According to rVV10, Pt<sub>2</sub>SSe<sub>5</sub>W (P3m1) has an E<sub>form</sub> of -0.3 eV per atom.
According to PET-OMat-S (machine-learned potential), Ge<sub>6</sub>S<sub>2</sub>Se<sub>3</sub>Te (C2/m) has an average volume per atom of 24 A^3/atom.
At the GGA-PBEsol level, cubic perovskite BaMoO<sub>3</sub> (Pm-3m) (+3.6% biaxial strain in the (001) plane, other dimensions held) shows a lowest optical phonon frequency at Γ (imaginary shown as negative) of 113.5 1/cm.
At the GGA-PBEsol level, GeMgZr<sub>2</sub> (P4/mmm) shows an orientationally averaged ρλ figure of merit of 10.76 10⁻¹⁶ Ω m², a basal-plane resistivity scaling figure of merit (ρ<sub>0λ</sub>) of 10.38 10⁻¹⁶ Ω m², a ρ<sub>0λ</sub> along c of 11.63 10⁻¹⁶ Ω m², a ν<sub>VRH</sub> of 0.297, a polycrystalline longitudinal sound velocity of 5.155 km s⁻¹ and a transverse sound velocity v<sub>t</sub> of the polycrystalline aggregate of 2.768 km s⁻¹.
According to vdW-DF3-opt2, Al6P2AsSb3 (P3m1) (-1.5% biaxial strain in the (11-20) plane) has an average volume per atom of 25 A^3/atom.
According to SevenNet-l3i5 (machine-learned potential), Ba<sub>2</sub>IrNZn (P4/mmm) has an average volume per atom of 25 A^3/atom.
At the GGA-PBEsol level, SiTi<sub>2</sub> (Immm) (on the lattice of Ti2Ga) shows an electrical resistivity at 300 K of 31 μΩ cm.
According to GGA-PBEsol, CN<sub>2</sub>O<sub>2</sub>Y<sub>2</sub> (P-3m1) has an average volume per atom of 14 A^3/atom.